Calculated properties

WC run on magnesium mercury telluride MgHgTe2 in #160 finished: calculated widest band gap in the vicinity of the Fermi level = 0.207 eV, calculated HOMO-LUMO gap = 0.207 eV